formula; system; method; remark; host-band free-carrier count per dopant
GaAs (space group F-43m) doped with 6.9×10²⁰ cm⁻³ C occupying 3.12% of the Ga sublattice; periodic dopants in charge state q = 0, undoped lattice parameters from r2SCAN, w/o SOC; LAK on r²SCAN geometries; "not checked against measurements; one dopant per cell can't show mixed charge states"; 0.00